DFT results

crystal	space group	system	functional	remark	result	lab value
RuCo4Ni3	Pmm2	(110)-oriented surface, d_slab = 4.1 Å	PBEsol	-	calculated energy gap 0.00 eV	-
dicobalt triselenide (Co2Se3)	R-3c	(0001)-oriented surface, d_slab = 7.7 Å	LDA	-	workfunction 5.27 eV	-
SnMoO4	I4_1md	(110)-oriented surface, d_slab = 4.7 Å	HSE06	not the ground state	magnetization M 0.00 μ_B/atom	-
GdSeO3Cl	Pnma	(010)-oriented surface, d_slab = 7.0 Å	PBEsol	-	magnetization M 1.17 μ_B/atom	-
Y3GeTe2	C2/m	Lu_Y center (site 2 of 2), 1/18 substitution	r²SCAN	-	substitution energy 0.42 eV	-
Ca3Pd2Ga3Ge	P-62m	(10-10)-oriented surface, d_slab = 12.6 Å	HSE06	-	N(E) within ~0.2 eV of EF 0.332 states/eV per atom	-
In3Ga3STe5	-	Te_S^0 center in a sheet, relative to the pure elements, supercell of 60 atoms	PBEsol	-	formation energy 0.44 eV	-
MnSbSe2Br	Pnma	(001) surface, 12.7 Å film	PET-OMat-S (machine-learned potential)	not the ground state	surface energy per unit area 0.17 J/m^2	-
MgMnAu2	Fm-3m	(110)-oriented surface, d_slab = 6.8 Å	r²SCAN+rVV10	-	N(E) within ~0.2 eV of EF 0.419 states/eV per atom; largest atomic spin magnetic moment 4.469 μ_B	-
InCrO3	R-3	H_i^0 center, relative to the pure elements, supercell of 40 atoms	r²SCAN+rVV10	-	formation energy 1.90 eV	-
Na2LiIrCl6	R3	Hg_Na center (site 1 of 2), 1/8 substitution	r²SCAN	-	calculated width of the largest electronic gap close to EF 1.385 eV; calculated HOMO-LUMO gap 0.418 eV	-
SrAu2SnS4	I222	-	HSE03	-	calculated minimum vertical band gap 2.122 eV	-
AsSe	Fm-3m	-	LDA	-	calculated energy gap 0.00 eV	AsSe (amorphous): optical gap 1.55 eV (298 K, photon energy where absorption coefficient is about 8 cm-1, optical transmission)
KCu3Se2	C2/m	-	r²SCAN	-	a-axis lattice constant 15.17 Å; cell length b 3.994 Å; c 8.403 Å	-
Ta2W2MoS10	Cm	freestanding sheet, layer number N = 1	rVV10	-	electron affinity 5.71 eV	-
Sc5AlN6	P-3m1	Hf substituting for Sc (site 3 of 3), 1 in 20	r²SCAN	doubtful	substitution energy -0.34 eV	-